Calculations on oxygen vacancy with incorporated hydrogen near the interface between amorphous Al2O3 and the amorphous InGa3Zn2O8 beneath it (within non-crystalline Al2O3, 5.2 Å from interface no. 1) with HSE (remark: one site in one model; one charge is only metastable; the passivant doesn't stay bonded at the defect; this method missed its lab check) yield a thermodynamic transition level ε(+3/+2) relative to the valence band maximum of amorphous InGa3Zn2O8 of 4.01 eV.